Compound & Space group & Case & Theory & Remark & Computed electronic band gap [eV] & lab value \\
\hline
Rh3FeSc4 (100) surface & No. 139 & 11.2 Å film & DFT-HSE06 & - & 0.00 & - \\
Hf2As (10-10) surface & No. 189 & 12.5 Å film & DFT-HSE06 & - & 0.00 & - \\
Zn4STe2Se & No. 6 & - & GW (G₀W₀@PBE) & - & 1.50 & - \\
CuGaTeS & Cc & - & M06-HF & - & 7.15 & - \\
ZnSr2PAs (110) surface & No. 36 & 12.2 Å film & DFT-HSE06 & - & 1.25 & - \\
AuAsO4 & No. 15 & - & DFT-HSE06 & - & 3.72 & - \\
Mo2WS6 & No. 8 & - & HSE06+D3(BJ) & - & 1.40 & - \\
V2Pt & I4/mmm & (101) surface, 12.9 Å film & AM05 & - & 0.00 & - \\
Fe5As (010) surface & No. 65 & 5.9 Å film & HSE12s & - & 0.00 & - \\
GaScN2 (010) surface & No. 12 & 4.6 Å film & DFT-HSE06 & doubtful: the cell's symmetry or starting geometry may have kept it from a lower structure & 0.41 & - \\
Ga2Ba2O5 & No. 12 & - & SCAN & - & 3.43 & - \\
CaWO4 & P2/c & (010) surface, 17.3 Å film & DFT-PBEsol & - & 3.57 & - \\
Ga2CaSr2Ge2 (010) surface & No. 71 & 11.6 Å film & r2SCAN+SOC & - & 0.00 & - \\
LiI (110) surface & No. 225 & 6.3 Å film & GW (G₀W₀@r2SCAN) & - & 6.03 & bulk LiI (rock salt, Fm-3m): band gap = 6.1 eV (mostly low-temperature values) \\
ZnMoO4 & C2/c & sheet, 1 layer & vdW-DF2 & - & 3.04 & bulk ZnMoO4 (wolframite, P2/c): band gap = 3.22 eV \\
Mn2YSi (11-20) surface & No. 160 & 11.5 Å film & vdW-DF2 & - & 0.00 & - \\
In2F3 & No. 12 & - & MGGAC & - & 1.47 & - \\
Pt2S3Se & Pm & - & r2SCAN+D3(BJ) & - & 0.49 & - \\
ZnHg3S4 (010) surface & No. 8 & 10.1 Å film & DFT-HSE06 & - & 1.71 & - \\
Ga6P2As3Sb & Pmm2 & - & DFT-PBEsol & - & 0.23 & - \\
Ta3Nb4 & I4/mmm & (110) surface, 11.6 Å film & HSE12s & - & 0.00 & - \\
PbS2 (100) surface & No. 58 & 10.8 Å film & GW (G₀W₀@r2SCAN) & - & 1.59 & - \\
Al2Ir3Mn & No. 164 & - & SCAN+rVV10 & - & 0.00 & - \\
Au3RbSi & No. 160 & - & DFT-PBEsol & - & 0.00 & - \\
Cr2NbSeS5 & No. 8 & - & DFT-HSE06 & - & 0.00 & - \\
Zn2Au2Ti (110) surface & No. 63 & 8.2 Å film & HSEsol & - & 0.00 & - \\
Mn3Fe4 & C2/m & - & TM & - & 0.00 & - \\
Tl4HgS2 & No. 2 & - & HISS+SOC & - & 0.62 & - \\
CoFeSi (10-10) surface & No. 189 & 5.1 Å film & DFT-HSE06 & - & 0.00 & - \\
MgSrBa2 (110) surface & No. 123 & 18.3 Å film & DFT-HSE06 & - & 0.00 & - \\
La3NOS2 & C2/m & (100) surface, 7.8 Å film & DFT-HSE06 & - & 1.97 & - \\
IrZrHf2N & No. 63 & - & DFT-HSE06 & - & 0.00 & - \\